When a (101)-oriented surface of In2Rh4YZn in P4/mmm, tetragonal (a half layer of YZn termination above Rh) is calculated with r²SCAN, the outer atoms move out from slab middle (Zn) is -0.35 Å and the outer atoms move out from slab middle (Y) is -0.06 Å.
When a neutral Ta vacancy in Ta2Te3 in C2/m (site 4i at 0.27 0 0.61, Ta-rich) is calculated with r2SCAN+rVV10, the unrelaxed formation energy is 2.55 eV and the change of net moment is 0.0 μB.